Sn2Ni4SeS5 (Cm) by rev-vdW-DF2 → calculated VBM–CBM gap 0.00 eV
LaHS2 (P2_1/m) by DFT-HSE06 → calculated VBM–CBM gap 3.26 eV